GGA-PBEsol run on NbAl₃ (I4/mmm), oxygen in an interstitial position adjacent to an aluminum vacancy defect, Al vacancy on the 4d site, D0_22 structure (remark: not checked against measurements) finished: formation energy relative to the most stable O site in the extreme Al-rich limit, where a native defect has zero formation energy = 3.74 eV, formation energy relative to the most stable O site in the extreme Nb-rich limit, where a native defect has zero formation energy = 0.88 eV, relative formation energy of O (most stable site = 0) at chemical potentials midway between the two limits = 1.69 eV
r²SCAN run on CaAl₂ (Fd3̄m), oxygen in an interstitial position adjacent to a calcium vacancy defect (remark: not checked against measurements) finished: formation energy relative to the most stable O site in the extreme Al-rich limit, where a native defect has zero formation energy = 0.46 eV, formation energy relative to the most stable O site in the extreme Ca-rich limit, where a native defect has zero formation energy = 2.74 eV, relative formation energy of O (most stable site = 0) at chemical potentials midway between the two limits = 1.60 eV